First-principles data

When an In atom (neighbours O at 2.07, 2.15, 2.17, 2.17 and 2.24 Å; nearest metal Zn at 2.85 Å; 4.38 Å from the defect) at an O vacancy with one H 2.0 Å away (charge 0; as H on metal; the missing O was bonded to 2 In and 2 Zn; the metals nearest to the vacant site are Zn at 1.9 Å, In at 2.0 Å, In at 2.2 Å, Zn at 3.0 Å and Zn at 3.3 Å) in non-crystalline In-Zn oxide of metal composition In:Zn = 1:2 is calculated with LAK on r2SCAN geometries (remark: not checked against measurements; a learned potential made the glass; it may ionize in a larger cell; the isotropic part lacks core polarization; this form is never the stable one in HSE06), the isotropic hyperfine parameter a for In-115 is 25.8 MHz, the principal ¹¹⁵In hyperfine coupling constant of least magnitude is 24.7 MHz, the intermediate-magnitude principal value of the ¹¹⁵In hyperfine tensor is 25.1 MHz and the ¹¹⁵In A-tensor principal value (largest by absolute value) is 27.7 MHz. We ran LAK on r2SCAN geometries on an In atom (neighbours O at 2.08, 2.12, 2.12, 2.17 and 2.33 Å; nearest metal In at 3.18 Å; 2.23 Å from the defect) at an O vacancy with one H 3.7 Å away (charge 0; as H on metal; the missing O was bonded to 3 Ga; the metals nearest to the vacant site are Ga at 1.7 Å, In at 2.2 Å, In at 2.3 Å, In at 3.0 Å and Ga at 3.4 Å) in amorphous In-Ga oxide (In:Ga = 1:2) (remark: not checked against measurements; a learned potential made the glass; the isotropic part lacks core polarization; this form is never the stable one in HSE06) and found that its isotropic hyperfine parameter a for In-115 is 289 MHz, its principal ¹¹⁵In hyperfine coupling constant of least magnitude is 267 MHz, its intermediate-magnitude principal value of the ¹¹⁵In hyperfine tensor is 270 MHz and its ¹¹⁵In A-tensor principal value (largest by absolute value) is 331 MHz. When an In atom (neighbours O at 2.02, 2.03, 2.03 and 2.14 Å; nearest metal In at 3.35 Å; 3.93 Å from the defect) at an O vacancy holding one H (charge 0; as H on metal; the missing O was bonded to 3 In; nearest metals Ga at 2.0 Å, In at 2.3 Å, In at 2.3 Å, In at 2.6 Å and In at 3.7 Å) in amorphous mixed oxide of indium, gallium and zinc in the atomic proportions 4:1:1 is calculated with r²SCAN (remark: not checked against measurements; a learned potential made the glass; the structure isn't a minimum in HSE06; it may ionize in a larger cell; this method's Ga and In couplings were 30 to 70% too small in two measured radicals; the isotropic part lacks core polarization; this form is never the stable one in HSE06), the isotropic hyperfine parameter a for In-115 is 111 MHz, the principal ¹¹⁵In hyperfine coupling constant of least magnitude is 106 MHz, the intermediate-magnitude principal value of the ¹¹⁵In hyperfine tensor is 106 MHz and the ¹¹⁵In A-tensor principal value (largest by absolute value) is 122 MHz. We ran LAK on r2SCAN geometries on an In atom (neighbours O at 2.08, 2.12, 2.13, 2.15, 2.22 and 2.25 Å; nearest metal Ga at 2.93 Å; 6.33 Å from the defect) at an O vacancy holding one H (charge 0; as H on metal; the missing O was bonded to 1 In and 2 Ga; nearest metals Ga at 1.8 Å, Ga at 2.2 Å, In at 2.4 Å, In at 3.2 Å and In at 3.7 Å) in amorphous InGaZnO4 (cooled at 3 K/ps) (remark: not checked against measurements; a learned potential made the glass; it may ionize in a larger cell; the isotropic part lacks core polarization; this form is never the stable one in HSE06) and found that its isotropic hyperfine parameter a for In-115 is 119 MHz, its principal ¹¹⁵In hyperfine coupling constant of least magnitude is 117 MHz, its intermediate-magnitude principal value of the ¹¹⁵In hyperfine tensor is 118 MHz and its ¹¹⁵In A-tensor principal value (largest by absolute value) is 122 MHz. We ran LAK on r2SCAN geometries on an In atom (neighbours O at 2.14, 2.14, 2.15, 2.15 and 2.19 Å; nearest metal Ga at 3.02 Å; 7.16 Å from the defect) at an O vacancy holding one H (charge 0; as H on metal; the missing O was bonded to 1 In and 2 Ga; nearest metals Ga at 1.8 Å, In at 2.1 Å, Ga at 2.8 Å, In at 3.5 Å and Ga at 3.7 Å) in non-crystalline In-Ga oxide of metal composition In:Ga = 1:1 (remark: not checked against measurements; a learned potential made the glass; it may ionize in a larger cell; the isotropic part lacks core polarization; this form is never the stable one in HSE06) and found that its isotropic hyperfine parameter a for In-115 is 77.0 MHz, its principal ¹¹⁵In hyperfine coupling constant of least magnitude is 76.0 MHz, its intermediate-magnitude principal value of the ¹¹⁵In hyperfine tensor is 76.0 MHz and its ¹¹⁵In A-tensor principal value (largest by absolute value) is 80.0 MHz. When an In atom (neighbours O at 2.03, 2.05, 2.07 and 2.07 Å; nearest metal Ga at 3.15 Å; 4.77 Å from the defect) at an O vacancy (charge +1; the missing O was bonded to 3 Ga; nearest metals Ga at 1.8 Å, Ga at 2.1 Å, Ga at 3.0 Å, Zn at 3.1 Å and Ga at 3.5 Å) in amorphous mixed oxide of indium, gallium and zinc in the atomic proportions 1:4:1 is calculated with LAK on r2SCAN geometries (remark: not checked against measurements; a learned potential made the glass; the isotropic part lacks core polarization; this form is never the stable one in HSE06), the isotropic hyperfine parameter a for In-115 is 163 MHz, the principal ¹¹⁵In hyperfine coupling constant of least magnitude is 159 MHz, the intermediate-magnitude principal value of the ¹¹⁵In hyperfine tensor is 160 MHz and the ¹¹⁵In A-tensor principal value (largest by absolute value) is 170 MHz. When an In atom (neighbours O at 2.08, 2.13, 2.17 and 2.27 Å; H at 2.00 Å; nearest metal Zn at 3.01 Å; 2.0 Å from the defect) at an O vacancy holding one H (charge 0; as H on metal; the missing O was bonded to 2 In and 2 Zn; nearest metals In at 1.7 Å, In at 2.1 Å, Zn at 2.5 Å, Zn at 2.7 Å and Zn at 2.9 Å) in amorphous mixed oxide of indium, gallium and zinc in the atomic proportions 5:1:6 is calculated with LAK on r2SCAN geometries (remark: not checked against measurements; a learned potential made the glass; it may ionize in a larger cell; the isotropic part lacks core polarization; this form is never the stable one in HSE06), the isotropic hyperfine parameter a for In-115 is 301 MHz, the principal ¹¹⁵In hyperfine coupling constant of least magnitude is 272 MHz, the intermediate-magnitude principal value of the ¹¹⁵In hyperfine tensor is 275 MHz and the ¹¹⁵In A-tensor principal value (largest by absolute value) is 356 MHz. When an In atom (neighbours O at 2.05, 2.09, 2.11, 2.15 and 2.24 Å; nearest metal Ga at 2.95 Å; 2.57 Å from the defect) at an O vacancy with one H 3.0 Å away (charge 0; as H on metal; the missing O was bonded to 2 In, 1 Ga and 1 Zn; the metals nearest to the vacant site are In at 1.9 Å, In at 2.0 Å, In at 2.6 Å, In at 2.9 Å and In at 3.4 Å) in amorphous mixed oxide of indium, gallium and zinc in the atomic proportions 2:3:1 is calculated with r²SCAN (remark: not checked against measurements; a learned potential made the glass; the structure isn't a minimum in HSE06; this method's Ga and In couplings were 30 to 70% too small in two measured radicals; the isotropic part lacks core polarization; this form is never the stable one in HSE06), the isotropic hyperfine parameter a for In-115 is 39.9 MHz, the principal ¹¹⁵In hyperfine coupling constant of least magnitude is 37.1 MHz, the intermediate-magnitude principal value of the ¹¹⁵In hyperfine tensor is 39.3 MHz and the ¹¹⁵In A-tensor principal value (largest by absolute value) is 43.2 MHz.